EAM (force field) gives TaTiMoPd (P4mm) (applied [100]–[001] shear of +1.5%) an energy relative to the unstrained structure of 1.093 meV per atom and a tangential stress of 1.374 GPa. r²SCAN predicts that Y4CNS2 (P2/m) (+1.6% biaxial strain in the (001) plane, other dimensions held) has a near-Fermi-level density of states (DOS, window half-width ≈ 0.2 eV) of 0.218 states/eV per atom, an energy relative to the unstrained structure of 8.267 meV per atom and a mean biaxial stress (tension positive) of 4.357 GPa.